Simulation summary

gaseous GeMe2I (name: iododimethylgermanium) was studied in ωB97X-D3(BJ), where its Ge partial atomic charge (Hirshfeld) equals 0.28 e, its Hirshfeld fragment charge per coordinated methyl group equals -0.06 e, its I partial atomic charge (Hirshfeld) equals -0.14 e, its Hirshfeld spin density on Ge equals 0.66, its Hirshfeld spin population ρ<sub>spin</sub> of each coordinated methyl group equals 0.1 and its Hirshfeld spin density on I equals 0.13.